{"compound": "Li2GdIn", "space_group": "Fm-3m, no. 225", "method": "PET-OMat-S (machine-learned potential)", "speed of sound (longitudinal, polycrystalline) [km/s]": 3.783, "transverse wave speed c_T in a polycrystalline solid [km/s]": 2.330, "elastic Debye temperature θ_D [K]": 278.8}
{"compound": "TiSiO4 (titanium orthosilicate)", "space_group": "I-4, no. 82", "method": "rigid-ion Morse (force field)", "speed of sound (longitudinal, polycrystalline) [km/s]": 8.934, "transverse wave speed c_T in a polycrystalline solid [km/s]": 4.217, "elastic Debye temperature θ_D [K]": 520.3}